Task: estimate the GAM result for W at the Hf position in HfTi5N5 (#12) (1 out of 4).
Answer: DOS near E_F (about ±0.4 eV) 0.490 states/eV per atom

Task: estimate the hybrid DFT (HSE06) result for Eu substituting for Sr in Ba2SrIn (P4/mmm) (1 in 8).
Answer: DOS near E_F (about ±0.4 eV) 0.830 states/eV per atom, degree of spin polarisation around E_F 1.14 %, net spin magnetic moment per cell 7.253 μ_B and largest atomic spin magnetic moment 7.195 μ_B

Task: estimate the BEEF-vdW result for MoRh7 (#225).
Answer: DOS near E_F (about ±0.4 eV) 1.196 states/eV per atom

Task: estimate the hybrid DFT (HSE06) result for Al at the Ag position in Zr5AgSn3 (#193) (1 out of 4).
Answer: DOS near E_F (about ±0.4 eV) 0.545 states/eV per atom

Q: What does hybrid DFT (HSE06) give for Hf2WTiC4 (#160)?
A: The DOS near E_F (about ±0.4 eV) is 0.178 states/eV per atom.

Task: estimate the DFT (PBEsol) result for TaWAs2 (#31).
Answer: DOS near E_F (about ±0.4 eV) 0.436 states/eV per atom and energy relative to the composition-weighted average of WAs and TaAs in their Pnma forms -13.26 meV/atom

Q: What does hybrid DFT (HSE06) give for Mo at the Ti position (site 2 of 3) in TiTaC2 (#166) (doped with 8.33% molybdenum)?
A: The DOS near E_F (about ±0.4 eV) is 0.230 states/eV per atom.

Q: What does AM05 give for a neutral missing In atom in IrInO4 (#13) (periodic cell with 24 atoms)?
A: The DOS near E_F (about ±0.4 eV) is 0.636 states/eV per atom.

Q: What does rev-vdW-DF2 give for a neutral Mo-on-W antisite (site 2 of 2) in W3MoSi8 (P4/mmm) (48-atom cell)?
A: The DOS near E_F (about ±0.4 eV) is 0.131 states/eV per atom.

Task: estimate the DFT (r2SCAN) result for Mg3Sc2Au2Zn (#115).
Answer: DOS near E_F (about ±0.4 eV) 0.459 states/eV per atom

Q: What does optB88-vdW give for Sc2AsS (#166)?
A: The DOS near E_F (about ±0.4 eV) is 0.417 states/eV per atom.

Q: What does DFT (r2SCAN) give for CaPt3Ga2 (#191) (remark: doubtful)?
A: The DOS near E_F (about ±0.4 eV) is 0.231 states/eV per atom.

Task: estimate the optPBE-vdW result for Si at the C position (6-fold site) in Al8C3N4 (#166) (1 out of 9).
Answer: DOS near E_F (about ±0.4 eV) 0.107 states/eV per atom

Q: What does optB88-vdW give for O at the N position (site 1 of 5) in Hf7ZrC3N5 (#156) (doped with 20% oxygen)?
A: The DOS near E_F (about ±0.4 eV) is 0.277 states/eV per atom.

Task: estimate the DFT (LDA) result for Sn at the Ge position in Ti4Co7Ge6 (#229) (1 out of 12).
Answer: DOS near E_F (about ±0.4 eV) 0.798 states/eV per atom

Q: What does HSE03 give for Zn substituting for Si in ZrNi2Si2 (I4/mmm) (1 in 10)?
A: The DOS near E_F (about ±0.4 eV) is 0.466 states/eV per atom.